First-principles data

Formula; Symmetry; Case; Method; Remark; Result
gallium mononitride (GaN); -; Fe_Ga–Hᵢ pair, charge +1, spin 5/2, about C3v symmetry, nucleus: N with 4 Ga at 2.01 to 2.08 Å and 1 Fe at 2.21 Å, 2.21 Å from the atom with the most spin; DFT-HSE06; -; "¹⁴N isotropic hyperfine coupling constant 5.99 MHz; b(¹⁴N) in A∥ = a + 2b 0.95 MHz; ¹⁴N quadrupole coupling constant e²qQ/h 0.71 MHz; quadrupolar asymmetry parameter η_Q 0.00; Voronoi spin population of the atom 0.135 electrons; s-orbital spin population in the atom's PAW sphere 0.011 electrons"
β-trisilicon tetranitride; P6₃/m, hexagonal; P_Si–v_N pair, charge +1, spin 1/2, on the N site with 3 Si at a mean 1.74 Å, about C1 symmetry, nucleus: N with 1 P at 1.68 Å and 2 Si at 1.76 to 1.77 Å, 1.68 Å from the atom with the most spin; r2SCAN on HSE06 geometries; "this charge is never the stable one; in a test radical the isotropic part was over 25% off the all-electron value"; "¹⁴N isotropic hyperfine coupling constant 13.2 MHz; b(¹⁴N) in A∥ = a + 2b 4.24 MHz"
orthorhombic disilicon dinitride oxide (Si₂N₂O); Cmc2₁, orthorhombic; point defect Zn_Si, charge +1, spin 3/2, about C1 symmetry, nucleus: N with 2 Si at 1.74 to 1.75 Å and 1 Zn at 1.92 Å, 3.02 Å from the atom with the most spin; DD-PBE0 on HSE06 geometries; not fully relaxed; "¹⁴N isotropic hyperfine coupling constant 9.22 MHz; b(¹⁴N) in A∥ = a + 2b 12.9 MHz; ¹⁴N quadrupole coupling constant e²qQ/h 5.09 MHz; Voronoi spin population of the atom 0.827 electrons"
c-boron nitride; -; point defect O_N, charge 0, spin 1/2, about Td symmetry, nucleus: N with 4 B at 1.56 to 1.57 Å, 4.6 Å from the atom with the most spin, mean of 8 alike; DFT-HSE06; "this charge is never the stable one; may not be the lowest state of this charge; not fully relaxed; the cell is far too small for this state"; "¹⁴N isotropic hyperfine coupling constant 8.75 MHz; b(¹⁴N) in A∥ = a + 2b 0.01 MHz; ¹⁴N quadrupole coupling constant e²qQ/h 0.02 MHz; Voronoi spin population of the atom 0.003 electrons; s-orbital spin population in the atom's PAW sphere 0.003 electrons"